DFT results

Calculations on a surface As atom (bonded to 3 Ga, and to B of the adsorbate; 0.3 Å below the adsorbate-free surface's top heavy atom) beside intact adsorbed BCl3 on bare GaAs(110) (coverage 0.74 per nm²) with r²SCAN on r²SCAN+rVV10 geometries yield a ground-state q_Bader(As) of -0.58 e and a Bader charge on As in the core-hole state, including the charge of the hole of -0.73 e.